Simulation summary

We ran RPBE//r2SCAN+rVV10 on the reaction C2H5* → H* + C2H4(g) (β-hydride elimination; the group's β H atom goes to the C atom that bore the alkyl) at two neighbouring atoms of a step's edge (C-C2H5 and C-H) on otherwise H-terminated 4H-SiC(0001) with bilayer steps (in-plane supercell area 2.62 nm²) (remark: not checked against measurements; a lower path may exist) and found that its activation energy is 3.23 eV and its backward barrier from the adsorbed products is 3.34 eV. We ran PBEsol (partly with r2SCAN force constants) + T-matrix and Boltzmann transport on a fluorine substitutional on oxygen (FO) in B4 zinc oxide (charge state +1, free-carrier scattering neglected, defect concentration 1 × 10²⁰ cm⁻³, directionally averaged) (remark: the same calculation in r2SCAN missed its lab check on dopants that give free carriers; the defect's scattering is probably a little low) and found that its phonon thermal conductivity at 300 K with mean free paths limited to 20 nm by boundary scattering is 9.19 W m-1 K-1, its phonon thermal conductivity at 300 K with mean free paths limited to 100 nm by boundary scattering is 17.3 W m-1 K-1 and its phonon thermal conductivity at 300 K with mean free paths limited to 1000 nm by boundary scattering is 28.4 W m-1 K-1. We ran optB88-vdW//rev-vdW-DF2 on *Nb(CH2)(CH3) → *Nb(CH3) + *CH2 on the Si-terminated (10-12) facet of NbSi2 (remark: this method puts whole depositions too far uphill) and found that its ΔE_rxn (species adsorbed separately) is -0.07 eV. When CH-covered Ni/Si-terminated NiSi(010) (b < a < c setting) (slab cell with a surface area of 1.16 nm²) is calculated with rev-vdW-DF2 (remark: the surface itself rearranges), the work function of the adsorbate-covered surface at 8.7 per nm² is 4.10 eV, the Bader net charge per adsorbed species (mean) at 8.7/nm² is -1.45 e, the work function of the adsorbate-covered surface at 10.4 per nm² is 4.09 eV, the Bader net charge per adsorbed species (mean) at 10.4/nm² is -1.43 e, the work function of the adsorbate-covered surface at 13.9 per nm² is 3.93 eV and the Bader net charge per adsorbed species (mean) at 13.9/nm² is -1.22 e. When the product complex of the gas-phase ligand exchange Ru(acac)2(CO)2 + Si2H6 → RuH(acac)(CO)2 + CH3C(O)CHC(CH3)OSiH2SiH3 (singlet; acac: acetylacetonate) is calculated with ωB97X-D3(BJ), the r(Ru–O) of the scissile bond is 2.17 Å, the Mayer bond order (MBO) of the Ru–O bond cleaved during the reaction is 0.19, the r(Si–H) of the scissile bond is 3.75 Å, the Mayer bond order (MBO) of the Si–H bond cleaved during the reaction is 0.00, the r(Ru–H) for the bond made in the reaction is 1.58 Å and the bond order (Mayer) of the Ru–H bond formed on going from reactants to products is 0.91. We ran rev-vdW-DF2 on the formation of Al(CH3CH(CH2)CH3)3* and Cl* from Al(CH3CH(CH2)CH3)3Cl* on the Al3Ti(110) slab terminated by Al atoms (remark: this method missed its lab check; only an estimate, as no saddle converged) and found that its activation barrier relative to the adsorbed reactant is 0.50 eV. When a single molybdenum atom on the (110) face of silver is calculated with RPBE (remark: the same calculation in r2SCAN+rVV10 missed its lab check on metal adatoms; the adatom is metastable, as it's lower once it enters or rearranges the surface), the adsorption energy relative to the free atom (negative = bound) is -1.941 eV. We ran r2SCAN+rVV10//rev-vdW-DF2 on the SiCl adlayer on the Si-terminated NiSi2(111) surface (slab cell with a surface area of 1.15 nm²) (remark: not checked against measurements; the surface itself rearranges) and found that its integral formation energy per adsorbate at 6.9 nm⁻² coverage, vs. SiH4(g), HCl(g) and H2(g) is -1.21 eV and its integral formation energy per adsorbate at 7.8 nm⁻² coverage, vs. SiH4(g), HCl(g) and H2(g) is -1.16 eV. We ran r²SCAN on an In atom (neighbours O at 2.07, 2.07, 2.12, 2.20 and 2.26 Å; nearest metal Zn at 2.78 Å; 2.59 Å from the defect) at an O vacancy (charge +1; the missing O was bonded to 2 In, 1 Ga and 1 Zn; nearest metals Ga at 2.1 Å, In at 2.1 Å, Zn at 2.6 Å, In at 2.6 Å and Zn at 3.5 Å) in amorphous InGaZnO4 of low density (4.75 g/cm³) (remark: not checked against measurements; a learned potential made the glass; this method's Ga and In couplings were 30 to 70% too small in two measured radicals; the isotropic part lacks core polarization; this form is never the stable one in HSE06) and found that its isotropic hyperfine constant A_iso of ¹¹⁵In is 103 MHz, its weakest principal hyperfine coupling to the indium-115 nucleus is 101 MHz, its second-strongest principal hyperfine coupling to the indium-115 nucleus is 101 MHz and its ¹¹⁵In hyperfine coupling tensor principal component (largest in magnitude) is 105 MHz. We ran r2SCAN+rVV10 on one triplet O2 molecule in SiO2 (amorphous, ordinary density, from bond switching) (passing through one cell's bottleneck ring (10 Si, 10 O), centered 2.62 Å from the nearest glass atom before insertion, nearest contact O···O = 2.64 Å) (remark: this method missed its lab check on average over such films; the glass is a bond-switching model; the search can miss sites where the gas takes an electron or reacts) and found that its percolation barrier for permeation through the glass, measured from the free gas is 0.10 eV, its E_a for diffusion (highest transition state on the easiest route through the glass vs. the most stable site) is 0.41 eV and its ΔE_ZPE for the barrier to permeation is 0.04 eV. We ran CCSD(T)//ωB97X-D3(BJ) on the gas-phase ion-pair formation e⁻ + InMe(OMe) → In(OMe)⁺ + CH3⁻ + e⁻ (remark: not checked against measurements) and found that its minimum energy thermochemically required for the reaction at 0 K is 8.93 eV. We ran r2SCAN ΔSCF on r2SCAN+rVV10 geometries on a Sn atom (in C6H18N3Sn; bonded to 3 N, and to Ru of the surface) of reacted Sn(NMe2)4 (split into C6H18N3Sn (on Ru) and C2H7N (with H from the slab, with no bond to the surface)) on Ru(0001) with 1 ML of H in fcc sites (θ = 0.99 nm⁻²) (remark: not checked against measurements; other products may be lower) and found that its core-level Sn 3d5/2 binding-energy shift (relative to Sn bonded to 4 N in gaseous Sn(NMe2)4, after adding the adsorbate-free surface's work function) is -1.22 eV, its initial-state part of the Sn 3d5/2 shift (relative to Sn bonded to 4 N in gaseous Sn(NMe2)4, after adding the adsorbate-free surface's work function) is 1.02 eV and its final-state (screening) part of the Sn 3d5/2 shift (relative to Sn bonded to 4 N in gaseous Sn(NMe2)4, after adding the adsorbate-free surface's work function) is -2.24 eV. When a surface Cu atom (bonded to 9 Cu, and to 3 O and Ru of the adsorbate; 0.2 Å below the adsorbate-free surface's top heavy atom) beside intact adsorbed RuO4 on bare (111)-oriented copper surface (θ = 1.14 nm⁻²) is calculated with r2SCAN on r2SCAN+rVV10 geometries, the ground-state q_Bader(Cu) is 0.31 e and the QTAIM charge of Cu in the presence of the core hole, including the hole's charge is 0.81 e. We ran r2SCAN ΔSCF on an Al atom (bonded to 3 O at 1.76 to 1.81 Å and 1 N at 1.87 Å; bonded to the added N; 3.1 Å into the amorphous Al2O3 from the electrode's outer plane) at interstitial N (1.3 Å outside the electrode's outer plane) in a stack of amorphous Al2O3 film with Mo(110) top and bottom electrodes and 6.2 × 10¹⁴ cm⁻² of extra oxygen (remark: atoms' shifts narrowly missed their lab check; one small model of the interface; the stack has a lower, rebuilt form; includes a wider rearrangement of the stack; the shift's zero is unsure by a few tenths of an eV; the frozen core made Al's shifts 12% off in test molecules) and found that its Al 2p binding energy shift with respect to the average in defect-free amorphous Al2O3 at 3–5.5 Å from the metal is -1.10 eV. When a Ga atom (bonded to 4 O; 3.74 Å from the defect) (the higher in coupling of 2 such) at an O vacancy holding one H (charge +1; as H on metal; the missing O was bonded to 1 In and 2 Zn; nearest metals Zn at 1.8 Å, Zn at 1.9 Å, In at 2.8 Å, Zn at 2.8 Å and Zn at 3.3 Å) in amorphous oxide with a metal composition of In:Ga:Zn = 1:1:2 is calculated with r²SCAN (remark: such values missed their lab check; a learned potential made the glass), the gallium-71 quadrupolar coupling C_Q is 14.3 MHz and the electric field gradient asymmetry parameter is 0.64. When YNiGa2 (Cmcm, orthorhombic) (relaxed using the r2SCAN functional, a the shortest axis and b the longest) is calculated with LAK, the v_F (Fermi-surface average) is 5.87 ×10⁵ m/s. We ran HSE06 on HSE06+D3(BJ) geometries on a B atom (bonded to 3 N at 1.44 Å; 1.8 Å into the h-BN from the interface) in a stack of h-BN on monolayer WSe2 (remark: one small model of the interface) and found that its ground-state intrinsic atomic orbital (IAO) charge on the boron atom is 0.45 e. When a vacancy of Ge in rutile GeO2 (P42/mnm) (charge -2, spin 1, about Ci symmetry) is calculated with DD-PBE0 on HSE06 geometries, the summed spin population Σρ(Ge) is -0.04 electrons and the summed spin population Σρ(O) is 2.04 electrons. When a rhodium substitutional on silicon (RhSi) in β-silicon nitride (P63/m, hexagonal) (total magnetization (μB): 1 for q = 0, 2 for q = -1) is calculated with r²SCAN (remark: such values missed their lab check), the PL band width W(0 K) for electron capture by the 0 state is 0.49 eV and the emission FWHM at 0 K for hole capture in charge state -1 is 0.47 eV. We ran PBEsol on the band of the antisymmetric Si-H stretch of SiH3 bonded to Si (4 modes per cell) at the reacting site after the step Si2H6(g) → SiH3* + SiH3* (at the two atoms of one dimer (bare Si and bare Si)) on H/Si0.25Ge0.75(001)-(2×1) (covered except at the reacting site) (2.5 nm² per periodic cell) (remark: the product may have lower forms) and found that its intensity-weighted average harmonic wavenumber is 2141 1/cm. We ran r2SCAN ΔSCF on r2SCAN+rVV10 geometries on a Mo atom (in ClMoO2; bonded to 2 O and Cl, and to O of the surface) of the adsorbed product of the step O-H* + MoO2Cl2 → O-MoO2Cl* + HCl on hydroxylated bixbyite Y2O3(111), with 3.1 bridging OH per nm² (coverage 0.52 per nm²) (remark: its lab check passed, but had no case like this; its calibration, in a metal, may not carry over; the product may have lower forms; less sure, as electrons probably drifted into a level that the hole pulls down; functionals disagree widely; less sure for a transition metal in a compound) and found that its Mo 3d5/2 core-level binding energy (CLBE, from the surface's pre-adsorption vacuum level, aligned to one measured peak) is 236.87 eV. When charge-compensated Gd/Ga co-doped polar orthorhombic ZrO2 (Pca2_1) with Gd on 3.12% and Ga on 3.12% of cation sites and vacancies on 1.56% of O sites (stress-free, one SQS (Zr30GdGaO63), homogeneous switching, polar layers become spacers and spacers become polar) is calculated with HSE06 on r2SCAN+rVV10 geometries (remark: not checked against measurements), the polarisation switching barrier is 26.8 meV per formula unit. We ran HSE06 on a-HfO2/a-InGa3Zn2O8 interface with a nearby oxygen vacancy (at a depth of 0.1 Å in amorphous HfO2 from interface 2, with 2 Hf, 1 In and 1 Zn nearest neighbors) (remark: one site in one model; one charge is only metastable; the defect moves or rebonds away from this site; not converged with the cell's size; a lower structure may be missing; this method missed its lab check) and found that its (+2/+1) charge transition level above the VBM of amorphous InGa3Zn2O8 is 4.42 eV, its trap level (+2/+1) below E_C of a-InGa3Zn2O8 is -1.56 eV, its (+2/+1) charge transition level above the VBM of amorphous HfO2 is 4.36 eV, its trap level (+2/+1) below E_C of a-HfO2 is 1.20 eV, its (+2/0) charge transition level above the VBM of amorphous InGa3Zn2O8 is 3.50 eV and its trap level (+2/0) below E_C of a-InGa3Zn2O8 is -0.64 eV. We ran PBEsol on r2SCAN geometries on an additional titanium atom in the amorphous W4N matrix (relaxed from the largest voids, site-averaged) (remark: not checked against measurements; a learned potential made the glass; the glass settled further at some sites) and found that its formation energy in the Ti-rich limit (bulk Ti reference) is -0.41 eV.